Computed values

- trigonal Ag2 Al3 C1 [#164], (01-15) facet: r2SCAN work function 4.01 eV
- Pr2TeSe2 [I-42d]: r2SCAN+rVV10 density 6.52 g/cm³